| Crystal | Space group | System | Functional | Calculated E_g [eV] | measured |
|---|---|---|---|---|---|
| Na2CdSiSe4 | I-42m | - | r2SCAN | 2.40 | - |
| Co4Ni | - | film, in (110) orientation,, approximately 8 Å thick, {210} in cubic notation, with copper replacing the outermost cobalt | PBEsol | 0.00 | - |
| CsSrSb | P4/nmm | - | PBEsol | 1.32 | - |
| wolframite InTaO4 | P2/c | - | r2SCAN+rVV10 | 4.20 | - |
| SrLa3Mg2 | P4/mmm | - | r2SCAN | 0.00 | - |
| Ag2HgSiS3Te | Cm | (0 1 0) surface, 11.9 Å thick | r2SCAN | 1.25 | - |
| Sr2Zr3O8 | C2/m | (110) surface, 5.6 Å film | HSE06 | 4.89 | - |
| AuInSb | P3m1 | (11-20) surface, 12.2 Å thick | r2SCAN+SOC | 0.00 | - |
| Ti2Fe3Pt4 | C2/m | - | HSE06 | 0.00 | - |
| Sc2Se2Te | Immm | - | HISS | 1.90 | - |
| FeCo5Ni2 | I4/mmm | (1 0 0) surface, 8.7 Å thick | PBEsol | 0.00 | - |
| Ge3O4 | - | film, in (010) orientation,, ~12 Å thick | PBEsol | 1.72 | - |
| Hf5In | P4/mmm | - | r2SCAN+SOC | 0.00 | - |
| TaMo | I4/mmm | (1 1 0) surface, 8.0 Å thick | PBEsol | 0.00 | - |
| LaY3S6 | P21/m | (010) surface, 6.0 Å film | HSE06 | 3.05 | - |
| WRh | Pmma | (1 0 0) surface, 8.8 Å thick | r2SCAN | 0.00 | bulk WRh (phase not stated): band gap = 0 eV (a metal, no gap) |
| Ti4AuIn3 | P4/mmm | (1 1 0) surface, 10.4 Å thick | HISS | 0.00 | - |
| Ta4Ru5Co | C2/m | - | r2SCAN | 0.00 | - |
| Mg6RhBi2 | P-62m | (10-10) surface, 21.1 Å thick | HSE03 | 0.00 | - |
| Y2NiGe | P21/m | - | PBEsol | 0.00 | - |
| InGaAl3P5 | R3m | - | LAK | 1.87 | - |
| SiGe | Pnnm | (100) surface, 11.1 Å film, hydrogen-capped | GLLB-SC | 1.84 | Si0.5Ge0.5 (alloy, amorphous): optical gap = 1.43 eV (film, hydrogenated a-Si,Ge:H, about 50 at.% Ge, magnetron sputtered, Tauc plot) |
| Co5Pt6Cu | - | (010) film, about 11 Å thick ({110} on the underlying tetragonal axes), with Ni for the outermost Co | HISS | 0.00 | - |
| InAlSe2 | I4/mcm | (100) surface, 12.2 Å film | r2SCAN | 0.00 | - |